{"compound": "rocksaline MgMoN2", "system": "Sr_Mo, 1 in 8", "method": "HSE12s", "remark": "doubtful", "total spin moment ms of the cell [μ_B]": 2.222, "largest local spin magnetic moment μ_spin [μ_B]": 0.599}
{"compound": "AgCuIn2S4", "space_group": "No. 121", "method": "DFT-PBEsol", "cell volume per atom [Å³ per atom]": 22}
{"compound": "Co2NiB", "space_group": "No. 82", "method": "HISS", "calculated band gap [eV]": 0.0}
{"compound": "Ga2Al2NP3", "space_group": "P3m1", "system": "(11-20) surface, 5.5 Å film", "method": "hybrid DFT (HSE06)", "remark": "doubtful: it includes the strain energy of another functional's geometry", "specific surface energy [J/m²]": 0.7}
{"compound": "Cu2HgSnSeS3", "space_group": "Cm", "method": "hybrid DFT (HSE06)", "remark": "doubtful: it includes the strain energy of another functional's geometry", "heat of formation [eV per atom]": -0.4}
{"compound": "V2Mo2Al3", "space_group": "No. 166", "system": "(0001) surface plane, 6.1 Å film", "method": "DFT-PBEsol", "DOS within ~0.2 eV of EF [states/eV per atom]": 0.990}
{"compound": "Sc8C3NS3", "space_group": "No. 166", "system": "S_i×, 30-atom cell", "method": "hybrid DFT (HSE06)", "DOS within ~0.4 eV of EF [states/eV per atom]": 0.164}
{"compound": "AlBAs2", "space_group": "No. 160", "system": "(11-20) surface plane, 3.7 Å film", "method": "r2SCAN+D3(BJ)", "specific surface energy [J/m²]": 0.6}
{"compound": "TaRu3", "space_group": "No. 194", "method": "r2SCAN+D3(BJ)-ATM", "DOS within ~0.2 eV of EF [states/eV per atom]": 1.129}
{"compound": "VGaO3", "space_group": "No. 63", "system": "(010) surface plane, 18.1 Å film", "method": "DFT-PBEsol", "remark": "not the ground state", "specific surface energy [J/m²]": 0.9}
{"compound": "AlGa3Te2SSe", "space_group": "No. 8", "method": "rev-vdW-DF2", "avg. distance from Te to its 3 NNs [Å]": 2.655, "avg. distance from S to its 3 NNs [Å]": 2.410}
{"compound": "Li3AlGa2O6", "space_group": "No. 12", "system": "Ga_Li× (site 2 of 2), 36-atom cell, from the pure elements", "method": "hybrid DFT (HSE06)", "remark": "doubtful: it includes the strain energy of another functional's geometry", "formation energy E_f [eV]": 6.2}